formula & system & method & remark & TS C···N distance (bond cleavage) [Å] & TS imaginary mode frequency with a frozen slab (absolute value) [cm⁻¹] & net charge on the adsorbate at the saddle point (Bader partitioning) [e] & zero-point energy correction to the forward activation energy [eV] \\
\hline
reaction Me-amd* → CH3CNCH3* + CH3N* on Si-terminated IrSi(011) (axes b < a < c) & Me-amd: N,N'-dimethylacetamidinate & rev-vdW-DF2 & - & 2.01 & 239 & -1.44 & -0.10 \\
reaction CN* → C* + N* on Si-terminated tetragonal WSi2(112) & - & rev-vdW-DF2 & a much lower path may exist & 2.02 & 328 & -3.45 & -0.05 \\
*CH$_{3}$C(CH)N → *CH$_{3}$CCH + *N on the Co/Si-terminated CoSi(100) facet & - & rev-vdW-DF2 & - & 2.17 & 263 & -2.33 & -0.11 \\
splitting of adsorbed CN into adsorbed carbon and adsorbed N on Si-terminated TaSi$_{2}$(10$\bar{1}$2) & - & rev-vdW-DF2 & - & 1.88 & 416 & -2.98 & -0.05 \\